Calculated properties

Within r²SCAN+U, TcCr2AsO6 (P1, No. 1) is found to have a hole effective density of states (Nv) at 300 K of 3.7e+20 cm⁻³, an energy separation to the next valence band of the same spin of 0.88 eV and a separation of the valence-band edges of the two spin channels of 0.52 eV.
Ba2CuF6 (Cmce) was studied in r²SCAN, where its hole effective density of states (Nv) at 300 K equals 6.5e+20 cm⁻³, its energy separation to the next valence band of the same spin equals 0.27 eV and its separation of the valence-band edges of the two spin channels equals 0.38 eV.
Within r²SCAN, Zn2GdCeAs2O2 (P4mm, No. 99) is found to have a hole effective density of states (Nv) at 300 K of 5.8e+20 cm⁻³, an energy separation to the next valence band of the same spin of 0.82 eV and a separation of the valence-band edges of the two spin channels of 0.86 eV.
BaV2Cl6 (P-31m) was studied in r²SCAN+U+rVV10, where its hole effective density of states (Nv) at 300 K equals 1.6e+21 cm⁻³, its energy separation to the next valence band of the same spin equals 0.00 eV and its separation of the valence-band edges of the two spin channels equals 2.58 eV.
Within r²SCAN+rVV10, MnCs4S4 (P42/nmc, No. 137) is found to have a hole effective density of states (Nv) at 300 K of 9.5e+19 cm⁻³, an energy separation to the next valence band of the same spin of 0.11 eV and a separation of the valence-band edges of the two spin channels of 0.85 eV.
Sr6MgW4O18 (P1) was studied in r²SCAN+U, where its hole effective density of states (Nv) at 300 K equals 6.2e+20 cm⁻³, its energy separation to the next valence band of the same spin equals 2.30 eV and its separation of the valence-band edges of the two spin channels equals 0.29 eV.
Within r²SCAN+U, CrMn2O4 (P-1, No. 2) is found to have a hole effective density of states (Nv) at 300 K of 1.9e+20 cm⁻³, an energy separation to the next valence band of the same spin of 0.09 eV and a separation of the valence-band edges of the two spin channels of 0.13 eV.
Within r²SCAN+rVV10, U2PaNa2Se6 (C2/m, No. 12) is found to have a hole effective density of states (Nv) at 300 K of 8.7e+20 cm⁻³, an energy separation to the next valence band of the same spin of 0.00 eV and a separation of the valence-band edges of the two spin channels of 2.10 eV.
ErCu3O2(SeO3)2Cl (Pmmn) was studied in r²SCAN, where its hole effective density of states (Nv) at 300 K equals 5.7e+19 cm⁻³, its energy separation to the next valence band of the same spin equals 0.26 eV and its separation of the valence-band edges of the two spin channels equals 0.18 eV.
Within r²SCAN+U+rVV10, Cs2CuMnI6 (I4/mmm) is found to have a hole effective density of states (Nv) at 300 K of 4.8e+19 cm⁻³, an energy separation to the next valence band of the same spin of 0.01 eV and a separation of the valence-band edges of the two spin channels of 0.03 eV.
K2CmF7 (C2/c, No. 15) was studied in r²SCAN, where its hole effective density of states (Nv) at 300 K equals 9.7e+20 cm⁻³, its energy separation to the next valence band of the same spin equals 0.00 eV and its separation of the valence-band edges of the two spin channels equals 0.21 eV.
Within r²SCAN+U, CrP4O12 (P21, No. 4) is found to have a hole effective density of states (Nv) at 300 K of 5.6e+20 cm⁻³, an energy separation to the next valence band of the same spin of 0.00 eV and a separation of the valence-band edges of the two spin channels of 0.23 eV.